First-principles data

When the reaction O-H* + WF6 → O-WF5* + HF (first ligand exchange) on hydroxylated monoclinic-phase ZrO2(001) at 7.5 bridging OH per nm² (simulation cell of area 1.07 nm²) is calculated with RPBE//r²SCAN+rVV10 (remark: r2SCAN+rVV10 missed its lab check on barriers), the E_act (adsorbed reactants → TS) is 1.04 eV, the saddle-point energy relative to the reactant asymptote is 1.32 eV, the E(TS) − E(adsorbed products) is 1.45 eV and the overall kinetic barrier (largest E_later − E_earlier over all pairs of states, counting desorption) is 1.32 eV. When a substitutional N impurity at the O site adjacent to a substitutional N impurity at the O site in bixbyite In2O3 (Ia-3, No. 206) (charge +2, C2 symmetry, local vibrational mode: the only one, mainly a stretch of N-N) is calculated with r²SCAN, the mode kinetic energy fraction on one of the two defect N atoms is 0.50, the modal KE fraction on the other defect N is 0.50 and the displacement angle θ relative to ⟨110⟩ (other N of the two in the defect) is 3 °. We ran transition-state theory on RPBE//r²SCAN+rVV10 on the etch step (*Si)(*SiH)2Si• + PF5(g) → (*Si)(*SiH)2SiF + PF4(g) (the dangling bond taking F from PF5) on hydrogen-terminated silicon (110) with one Si-H bond per top-layer atom (in-plane cell area of 1.25 nm²) (remark: r2SCAN+rVV10 missed its lab check on barriers; semilocal DFT tends to lower or remove radicals' barriers) and found that its log10 reaction rate (s⁻¹ per free site, from gas, 1 Torr, 25 °C) is -14.5, its log10 reaction rate (s⁻¹ per free site, from gas, 1 Torr, 250 °C) is -7.7 and its log10 reaction rate (s⁻¹ per free site, from gas, 1 Torr, 600 °C) is -3.9. We ran r²SCAN molecular dynamics on one impact of a neutral 25 eV H atom on clean β-Si3N4 (0001) surface after reconstruction (impinging along the normal, 0.1 Å from the highest Si atom, its line 0.10 Å from an Si 0.6 Å down from the top and 1.66 Å from an N at the top, 0 K slab, depth counted downward from the host's highest atom, negative above it) (remark: the pseudopotentials make the closest collision's repulsion too low; one trajectory, not a mean) and found that its instantaneous slab kinetic energy (t = 5.7 fs) is 2.78 eV, its instantaneous slab kinetic energy (t = 6.6 fs) is 2.64 eV, its instantaneous slab kinetic energy (t = 7.6 fs) is 2.47 eV, its instantaneous slab kinetic energy (t = 8.6 fs) is 2.27 eV and its instantaneous slab kinetic energy (t = 49.7 fs) is 1.39 eV. We ran HSE06 on r²SCAN geometries on O_i at the Si-terminated core of the 90° Shockley partial of a basal-plane dislocation in SiC (P6_3mc, No. 186) (4H polytype, Burgers vector 1/3⟨1-100⟩, line along ⟨11-20⟩, glide plane (0001), core structure: glide set, with the single-period reconstruction, one defect per 12.3 Å of line) (remark: the same calculation in r2SCAN missed its lab check in Si; the clean core has a lower form, which was corrected for) and found that its binding energy to the dislocation (positive = attractive) at a Fermi level 0.76 eV above the VBM is 3.86 eV and its binding energy to the dislocation (positive = attractive) at a Fermi level 2.61 eV above the VBM is 3.37 eV. When a Zn atom (bonded to 4 O at 1.93 to 2.11 Å) in amorphous ternary oxide containing indium and zinc in a mole ratio of 5 to 1 (quenched structure 5, no defects) is calculated with r²SCAN with semicore states (remark: such values missed their lab check; a learned potential made the glass), the ⁶⁷Zn NMR quadrupolar coupling parameter C_Q is 13.8 MHz. We ran harmonic transition-state theory on optB88-vdW//rev-vdW-DF2 on the reaction Al(CH3CH(CH2)CH3)2(iPr-amd)* → Al(CH3CH(CH2)CH3)2* + iPr-amd* on Al/Cu-terminated θ-CuAl2(101) (iPr-amd: N,N'-diisopropylacetamidinate) (remark: the same calculation in rev-vdW-DF2 missed its lab check on barriers; the surface itself rearranges) and found that its base-10 logarithm of the forward reaction rate constant in s⁻¹ at 200 °C is 9.2, its base-10 logarithm of the forward reaction rate constant in s⁻¹ at 300 °C is 9.9, its base-10 logarithm of the forward reaction rate constant in s⁻¹ at 400 °C is 10.5, its log10 of the reverse reaction rate per site in s⁻¹ at unit coverages and 300 °C is 6.6 and its log10 γ at 300 °C, γ = reaction probability per gas-surface collision is 0.0. We ran RPBE//r²SCAN+rVV10 on the ligand transfer F* + CCl4 → Cl* + CFCl3, which hands Cl to a top Sc atom (originally bonded to 5 F) on fivefold site on the (100) surface of ScF3 (cell area 1.62 nm²) (remark: not checked against measurements) and found that its pre-reaction adsorption energy, negative for a bound state is 0.20 eV, its ΔE (separated reactants → separated products) is 0.10 eV, its ΔE from separated reactants to adsorbed products, prior to desorption is 0.77 eV and its reaction energy of the product desorption step is -0.67 eV. We ran optB88-vdW on rev-vdW-DF2 geometries on an ordered monolayer of the sulfonic acid C8H18O3S (R-SO3H → RSO3* + H*, R = octyl, H* on a surface anion) on clean α-Al2O3(1-102) surface (remark: this kind of calculation missed its lab check) and found that its grafting density that minimizes the energy per molecule (candidates 2.74 and 4.11) is 4.11 molecules/nm². When a Ga atom (bonded to 5 O; 3.64 Å from the defect) at an O vacancy (charge 0; the missing O was bonded to 1 Ga and 2 Zn; nearest metals Ga at 1.5 Å, Zn at 1.5 Å, Zn at 2.1 Å, Ga at 3.2 Å and Zn at 3.4 Å) in amorphous ternary oxide containing gallium and zinc in a mole ratio of 1 to 2 is calculated with r²SCAN (remark: not checked against measurements; a learned potential made the glass; with the core hole its sign may differ), the initial-state Ga 1s core-level shift (CLS) from the mean Ga binding energy in the defect-free film is 0.08 eV and the Ga 1s binding energy shift without final-state effects, relative to the same atom in the absence of the defect is 0.11 eV. We ran HSE06 on r²SCAN geometries on a Ga atom (neighbours O at 1.80, 1.80, 1.84 and 1.88 Å; nearest metal Ga at 2.92 Å; 2.58 Å from the defect) at interstitial H (charge +1; as a hydroxyl; nearest metals In at 2.5 Å, Ga at 2.6 Å, Zn at 2.6 Å, In at 2.6 Å and In at 2.7 Å) in amorphous InGaZnO_x (In/Ga/Zn molar ratio 3/1/1) (remark: such values missed their lab check; a learned potential made the glass) and found that its NQCC C_Q for Ga-71 is -27.8 MHz and its electric field gradient asymmetry parameter is 0.65. When the first transition state in the aqueous cleavage of the Si-O bond of Si(CH3)(OH)2-OSi(OH)3 (a cluster model of a low-k organosilicate) by HF with H3PO4 (3 further explicit waters, etchant at 1 mol/L, its parts already together, associative path; at this point: Si-F forms and H transfer) is calculated with ωB97M-V/SMD//B3LYP-D4, the Wiberg bond index of the Si–O bond to the leaving group is 0.63, the intrinsic atomic orbital (IAO) charge on the Si center is 1.81 e, the intrinsic atomic orbital (IAO) charge of the departing oxygen is -1.03 e and the WBI of the forming Si–F bond is 0.24. We ran LAK on r²SCAN geometries on CdSe:Al (wurtzite, P6₃mc) with Al replacing 1.39% of the Cd atoms (2.4×10²⁰ cm⁻³) (non-SOC calculation, ordered array of charge-neutral dopants, undoped r2SCAN+rVV10 cell parameters) (remark: not checked against measurements) and found that its ΔE on doping of the lowest split VBM level is -0.261 eV, its share of the valence-band-edge spectral weight in the lowest split level is 9 %, its doping shift ΔEv of the second-lowest-energy component of the split VB edge is -0.002 eV and its spectral weight in the next-to-lowest level arising from valence band edge splitting is 88 %. We ran rev-vdW-DF2 on H2 adsorbed on Al-terminated γ-TiAl(110) precovered with 10.2 CH3 per nm² (1.37 nm² cell) (remark: the surface itself rearranges; the layer rearranges into a lower form than its reference; the layer has a lower arrangement that the search missed; may include a further rebuilding of the surface) and found that its r(H–H) within the adsorbate is 0.75 Å. When the Si etch reaction in which OH⁻(aq) accompanied by N(CH3)4⁺(aq) cleaves the Si-Si bond of the model cluster SiF3-SiH3 (associative reaction path, 1 M etchant as a preformed complex, 3 added explicit waters) is calculated with ωB97M-V/SMD//B3LYP-D4 (remark: this method missed its lab check), the free energy of activation ΔG_act (25 °C, max. rise from reactants or any prior minimum) is 75.7 kJ/mol and the per-bond log10 TST rate (rate in s⁻¹) for 1 M preassociated etchant at T = 25 °C is -0.5. We ran r²SCAN+rVV10 on Al-substituted polar orthorhombic HfO2 with Al on 12.5% of cation sites and 3.12% of the O sites vacant to compensate it (in-plane lattice fixed to the polar phase's (001) plane at 0% biaxial strain, most stable orientation of this phase, one Hf28Al4O62 special quasirandom structure) (remark: not checked against measurements) and found that its smallest pseudocubic lattice constant is 4.973 Å, its intermediate pseudocubic lattice parameter is 5.027 Å and its largest pseudocubic lattice parameter is 5.248 Å. When Ga on Sn's site next to Nb on Sn's site in rutile SnO2 (P42/mnm) (charge +1, spin 1/2, about Cs symmetry, nucleus: Nb with 6 O at 1.86 to 2.09 Å, part of the defect, 4.81 Å from the atom with the most spin) is calculated with HSE (remark: transition-metal guests' couplings missed their lab check), the isotropic HFCC of niobium-93 is 0.04 MHz and the anisotropic hyperfine constant b of ⁹³Nb (A∥ = a + 2b) is 0.16 MHz. When tetragonal (P42/nmc) Hf0.5Zr0.5O2 co-doped with 6.25 at.% Al and 6.25 at.% Ta (cation basis) (in-plane lattice fixed to the polar phase's (001) plane at -2% biaxial strain, most stable orientation of this phase, one Hf14Zr14Al2Ta2O64 special quasirandom structure) is calculated with HSE06 on r²SCAN+rVV10 geometries (remark: not checked against measurements; the tetragonal cell is distorted, and is tetragonal only on average), the HOMO energy relative to the polar Pca2_1 film, anion-aligned is -0.21 eV and the conduction-band offset relative to the polar Pca21 film (anion-aligned) is -0.11 eV. When the recoil ejection of F from the surface of initially clean Al(100) surface with F at a coverage of 25.1 × 10¹⁴ cm⁻² (T = 0 K, cell area A = 1.27 nm², E_recoil = 9.64 eV, outward and ⊥ surface, outermost F bound to 2 substrate Al atoms, single trajectory) is calculated with r²SCAN molecular dynamics (remark: the fragment may still share charge with the slab where its flight was stopped), the upward displacement of the F atom at 5.58 fs is 0.54 Å, the upward displacement of the F atom at 11.89 fs is 1.07 Å, the upward displacement of the F atom at 18.01 fs is 1.51 Å, the upward displacement of the F atom at 26.65 fs is 2.05 Å and the upward displacement of the F atom at 36.89 fs is 2.58 Å. We ran r²SCAN on interstitial H near the interface of HfO2/SiO2 on Si(001) (1.4 Å into the amorphous SiO2 from interface 1, the upper (001) face of Si against SiO2, bonded to 2 Si at charge +1, bonded to 1 Si at charge -1, Fermi level at the VBM of Si, against H2 molecules) (remark: one site in one model; its depth differs with its charge; not checked against measurements) and found that its defect formation energy E_f for q = +1 is 0.73 eV. We ran r²SCAN on an In atom (bonded to 5 O; 3.67 Å from the defect) at interstitial H (charge -1; as H on metal; nearest metals In at 1.9 Å, In at 2.0 Å, Ga at 2.7 Å, In at 3.2 Å and In at 3.2 Å) in amorphous ternary oxide containing indium and gallium in a mole ratio of 3 to 1 (remark: not checked against measurements; a learned potential made the glass; usually not the lowest form at this charge; includes a lasting rearrangement of the glass; without the cell's charged background, about 0.2 eV higher per unit of positive charge; with the core hole its sign may differ) and found that its initial-state In 1s core-level shift (CLS) from the mean In binding energy in the defect-free film is -0.40 eV and its In 1s binding energy shift without final-state effects, relative to the same atom in the absence of the defect is -0.02 eV. We ran HSE06 (partly with r²SCAN force constants) + T-matrix on a substitutional B impurity at the N site in wurtzite GaN (relaxed off-site B, interstitial–vacancy-like configuration, defect charge +4) (remark: not checked against measurements; the defect's scattering is probably a little low; a charged defect's resonance can depend on the cell's size; from a small supercell, whose images affect the defect strongly; the force constants are rough) and found that its lowest-lying phonon scattering resonance frequency, phase-shift derived, sharp or broad is 2.3 THz. When the product complex of the gas-phase ligand exchange MnCp2 + AlCl3 → MnCpCl + AlCpCl2 (sextet) is calculated with ωB97X-V, the length of the additional Mn-Cl bond between the two reactants is 2.57 Å, the Mayer bond index of the additional Mn–Cl bond joining the two reactants is 0.37, the Hirshfeld group charge Q of the atoms originating from the first reactant is 0.16 e and the integrated spin density on the atoms of reactant 1 is 4.79. We ran r²SCAN+rVV10 on a shorted metal/Al0.86B0.14N/metal structure ((0001)-oriented wurtzite film, Ti(0001) electrodes) (8 cation planes across the film, ordered cation sublattice with zigzag chains of the minority species, film's in-plane lattice imposed on hcp Ti, no domain walls) (remark: not checked against measurements; an electrode reconstructed; an interface reacted) and found that its out-of-plane polarization Pz of the film's central structure, evaluated at zero field with the nonpolar layered hexagonal phase as the reference is 138.9 μC/cm², its electric displacement D at the film center is 138.9 μC/cm² and its out-of-plane strain at the film center relative to bulk with the same in-plane lattice parameters is 0.2 %.